When c-Ge (Fd-3m) at a substitutional Sb doping level of 3.4×10²⁰ cm⁻³ (atomic fraction 0.781%) (periodic array of neutral dopants, at the undoped r2SCAN lattice, conduction band edge taken at L) is calculated with DFT-r2SCAN (remark: not checked against measurements), the change from spin-orbit coupling in the Fermi level's depth in the band (undoped host with as many electrons in rigid bands) is 0.000 eV.
When a Zn atom (neighbours O at 1.93, 1.97, 2.06 and 2.19 Å; H at 1.72 Å; nearest metal Ga at 2.93 Å; 1.72 Å from the defect) at interstitial H (charge 0; as H on metal; nearest metals Zn at 1.7 Å, Ga at 2.3 Å, Ga at 2.6 Å, Ga at 2.9 Å and Ga at 3.0 Å) in amorphous multicomponent oxide with In, Ga and Zn cations in a mole ratio of 1:2:1 is calculated with LAK on r²SCAN geometries (remark: a learned potential made the glass; this form is never the stable one in HSE06), the net s spin on the atom (in its PAW sphere) is -0.010 electrons, the net p spin on the atom (in its PAW sphere) is 0.006 electrons and the net d spin on the atom (in its PAW sphere) is 0.082 electrons.